Simulation summary

| formula | symmetry | case | functional | calculated energy band gap [eV] |
|---|---|---|---|---|
| Al2Te5 | Cmc21, No. 36 | ε_biax = +1% in the (001) plane | HSE06+D3 | 1.6 |